Calculated properties

Crystal  Space group  System  Method  Remark  Result
amorphous In-Ga mixed oxide with a molar In-to-Ga ratio of 2:1  -  O atom (neighbours In at 2.06 Å (which has 6 O), In at 2.11 Å (5 O), In at 2.13 Å (7 O)), non-defective cell, melt-quench realization 3  HSE06 ΔSCF on r2SCAN geometries  not checked against measurements; a learned potential made the glass  O 1s core-level shift (CLS) from the mean O binding energy in the pristine film -0.71 eV
Al(N(CH3)2)3 adsorbed on Al/Sc-terminated Al3Sc(111) precovered with 3.4 N(CH3)2 per nm²  -  A = 2.03 nm²  r2SCAN+rVV10//rev-vdW-DF2  the same calculation in rev-vdW-DF2 missed its lab check on clean surfaces  adsorption energy E_ads (negative = bound) -0.62 eV
hydroxylated m-HfO2(-111), 2.3 terminal OH nm⁻² and 2.3 bridging OH nm⁻²  -  ordered monolayer of the silanetriol C18H40O3Si (O-H* + R-Si(OH)3 → O-Si(OH)2R* + H2O, R = octadecyl), areal density 4.58 nm⁻², 2-molecule supercell  rev-vdW-DF2  this kind of calculation missed its lab check; such changes were mostly too negative; the silanes aren't cross-linked  ΔWF upon coating (vacuum-level offset, band bending not included) -0.07 eV
ferroelectric strontium bismuth tantalum oxide  -  interstitial potassium  DD-RSH-CAM  this charge state isn't settled  nearest-neighbour distance d_NN of K (neighbour: O), charge +1 2.55 Å; nearest-neighbour distance d_NN of K (neighbour: O), charge 0 2.54 Å
a-InGaZnO (In:Ga:Zn = 1:3:6)  -  O atom (bonded to 2 In and 2 Zn; 2.77 Å from the defect) at an O vacancy holding one H (charge -1; as H on metal; the missing O was bonded to 3 In and 1 Zn; nearest metals In at 2.1 Å, Zn at 2.3 Å, In at 2.4 Å, In at 2.4 Å and In at 3.1 Å)  r2SCAN  such values missed their lab check; a learned potential made the glass; it may ionize in a larger cell; metals trap two of the electrons, and in HSE06 such forms are almost never as stable as charge +1  ¹⁷O QCC (C_Q) 2.57 MHz; EFG asymmetry parameter η 0.76
wurtzite GaN  P63mc  Li on Ga's site next to Sc on Ga's site, charge -2, Cs symmetry, local vibrational mode: the 4th highest of 9, in a phonon gap  r2SCAN  -  fraction of the mode's kinetic energy localized on the defect's Li atom 0.54; fractional contribution to the mode's kinetic energy from the larger contributor of 2 nitrogen atoms 2.01 Å from the defect's lithium 0.19; mode kinetic energy fraction on N at 2.01 Å from the defect Li atom (lower value of 2 such neighbors) 0.12; inclination to the c axis of the motion of the lithium atom in the defect 51 deg
fluorinated wurtzite ZnO(10-10) with 11.9 F per nm²  -  surface Zn atom (bonded to 2 F and 2 O, and to Cl of the adsorbate; 1.2 Å below the adsorbate-free surface's top heavy atom) beside reacted AlCl3 (split into AlCl2 (on F and O) and Cl (on Zn)), areal coverage of 0.75 per square nanometer  HSE06 ΔSCF on r2SCAN+rVV10 geometries  its lab check passed, but had no case like this; the surface is metastable, as it has a lower form; its calibration, in a metal, may not carry over; other products may be lower  BE(Zn 2p3/2) relative to E_vac of the surface prior to adsorption (single-line experimental calibration) 1028.58 eV
a-SiCN:H with 21 at.% H (modeled as Si46N32C26H28)  -  reaction Si-H + HCl → Si-Cl + H2 of one molecule with one Si-H bond, local environment of one typical 1.49 Å bond: 1 H, 1 N and 2 C around the attacked Si, 1 Si on the leaving H  PBE0-D3(BJ) on r2SCAN+rVV10 geometries  not checked against measurements; the glass is a bond-switching model; other bonds change too; this glass's gap and easiest reactions may be those of defects  energy of the pre-reaction complex relative to the gas-phase molecule and the bare glass 0.65 eV
Ru  P63/mmc  ordered alloy with Al on 1 of 16 Ru sites, neutral Ru15Al cell of symmetry P-6m2, in tension along [0001], other stresses relaxed  r2SCAN  run without spin, though a magnetic state lies lower at the highest stress  elastic strain energy per atom under a tensile strain of 1% 2.0 meV atom⁻¹; elastic strain energy per atom under a tensile strain of 2.5% 12.4 meV atom⁻¹; elastic strain energy per atom under a tensile strain of 5% 47.3 meV atom⁻¹; elastic strain energy per atom under a tensile strain of 7.5% 99.8 meV atom⁻¹; elastic strain energy per atom under a tensile strain of 10% 164.1 meV atom⁻¹; elastic strain energy per atom under a tensile strain of 12.5% 232.2 meV atom⁻¹
amorphous As2Se3  -  reaction As-As + HCl → As-Cl + H-As of one molecule with one As-As bond, lowest found in a search over such bonds  PBE0-D3(BJ) on r2SCAN+rVV10 geometries  the same calculation in r2SCAN+rVV10 missed its lab check on reaction energies; a learned potential made the glass  ΔE_r with respect to the isolated gas molecule and the empty glass host (exothermic if < 0) -0.21 eV
pentatitanium trisilicide  P63/mcm  Cd in solid solution, chemical-potential range limited by precipitation of the pure elements or by vacancies forming spontaneously, without other compounds as competing phases  r2SCAN  not checked against measurements; this route is in doubt  Q_int (equilibrium, Ti-rich, from the most stable site) 2.89 eV; Q_int (equilibrium, Si-rich, from the most stable site) 3.01 eV
the reaction SiH3SiH2SiH2* → SiH3SiH2* + SiH2* on Si-terminated Mo5Si3(110)  -  -  RPBE//rev-vdW-DF2  not checked against measurements; a bond is so stretched that an adsorbate may be little more than its pieces  reaction energy relative to isolated adsorbed species, without coadsorbate interactions -0.46 eV
H-passivated Si(111) (one H per top Si) after 7.8 per nm² of H-to-F exchange  -  one impact of a neutral 25 eV Ar atom, normal incidence, impact parameter 1.72 Å to F (1.6 Å above the top) and 1.72 Å to Si (at the top), slab at 0 K, at the instant of peak force on the projectile  r2SCAN molecular dynamics  the slab is thin for this impact; one trajectory, not a mean  projectile depth d below the host's uppermost atom (d < 0 above it) -0.63 Å
aqueous cleavage of the Si-Si bond of SiF3-SiH2CH3 (a cluster model of carbon-doped silicon) by water  -  associative pathway in pure water, 3 extra explicit H2O  PBE0-D3(BJ)/SMD//B3LYP-D4  this method missed its lab check  Gibbs free energy of the reactant complex relative to the separated reactants at 25 °C 23.8 kJ/mol; ΔG_TS1 relative to the sum of the isolated reactants (Si–O bond making, T = 25 °C) 26.8 kJ/mol; G_rel of the 1st intermediate (adduct, T = 25 °C, referenced to separated reactants) 19.7 kJ/mol; G(TS2) − ΣG(isolated reactants) for the Si–O bond-forming step at 25 °C 52.8 kJ/mol; G(INT2, adduct) − G(separated reactants) at 25 °C 47.4 kJ/mol; Gibbs energy of the third transition state relative to the separated reactants (Si-Si breaks and H transfer, 25 °C) 127.7 kJ/mol
amorphous In-Zn mixed oxide with a molar In-to-Zn ratio of 1:2  -  O atom (bonded to 4 Zn; 3.46 Å from the defect) at an O vacancy (charge 0; the missing O was bonded to 2 In and 1 Zn; nearest metals In at 1.6 Å, Zn at 1.6 Å, In at 2.1 Å, Zn at 2.9 Å and Zn at 3.2 Å)  r2SCAN  not checked against measurements; a learned potential made the glass; with the core hole its sign may differ  O 1s binding energy shift in the initial-state approximation, relative to the O mean in the pristine film 0.14 eV; change in the atom's initial-state O 1s binding energy on introducing the defect 0.04 eV
gas-phase reaction Al(CH3)3 + HOSiH2OSiH2OH → Al(OSiH2OSiH2OH)(CH3)2 + CH4  -  path: direct proton transfer from the second OH; second reactant: a molecular model of a pair of neighbouring silanols; surface modeled: silica  PW6B95-D3(BJ)//ωB97X-D3(BJ)  not checked against measurements  activation enthalpy ΔH‡ at 298 K for the singlet pathway from isolated reactants -34.8 kJ/mol